crystal	case	method	remark	Bader charge of the Ga atom [e]	outward displacement of the Ga atom [Å]	length of the Ga atom's shortest bond to the surface [Å]	number of the Ga atom's remaining bonds to the surface
fluorinated β-Ga2O3(010), with 11.6 F per nm²	top Ga atom (originally bonded to 3 F and 2 O) carrying 1 I (the surface has 1 F fewer), 1.37 nm² cell	r2SCAN+rVV10	the surface is metastable, as it has a lower form	1.89	0.06	1.84	4